Simulation summary

Q: What does binary-encounter-Bethe (BEB) theory on G0W0 levels//ωB97X-D3(BJ) give for gaseous Se(SH)2 (name: bis(sulfanyl)selenium) (remark: not checked against measurements)?
A: The total electron-impact ionization cross section at 70 eV is 13.0 Å², the total electron-impact ionization cross section at 100 eV is 12.0 Å², the total electron-impact ionization cross section at 200 eV is 8.84 Å², the total electron-impact ionization cross section at 500 eV is 4.89 Å² and the total electron-impact ionization cross section at 1000 eV is 2.89 Å².

Q: What does binary-encounter-Bethe (BEB) theory on G0W0 levels//ωB97X-D3(BJ) give for gaseous GaH2(NEtMe) (name: (ethylmethylamido)dihydridogallium) (remark: not checked against measurements)?
A: The total electron-impact ionization cross section at 70 eV is 15.4 Å², the total electron-impact ionization cross section at 100 eV is 15.0 Å², the total electron-impact ionization cross section at 200 eV is 12.0 Å², the total electron-impact ionization cross section at 500 eV is 7.27 Å² and the total electron-impact ionization cross section at 1000 eV is 4.50 Å².